At the RPBE//r2SCAN+rVV10 level, the etch step *MoBr + *Br → MoBr2(g) (the Mo is an adatom, and takes Br from the terrace) on Br-covered Mo(110) (0.9 Br atoms per nm² on the terrace) (A = 1.12 nm² per surface cell) (remark: not checked against measurements; the initial surface has a lower form; the open-shell product is less sure) shows a reaction energy to the separated products of 4.47 eV. According to scalar-relativistic r2SCAN, a pair of neutral Sb and Ba atoms in vacuum (spin-polarized (unrestricted), lowest state found) has a net unpaired electron count at an internuclear distance of 0.8 Å of 5, a net unpaired electron count at an internuclear distance of 1 Å of 1, a net unpaired electron count at an internuclear distance of 1.1 Å of 1, a net unpaired electron count at an internuclear distance of 1.2 Å of 1, a net unpaired electron count at an internuclear distance of 1.3 Å of 1 and a net unpaired electron count at an internuclear distance of 1.4 Å of 1.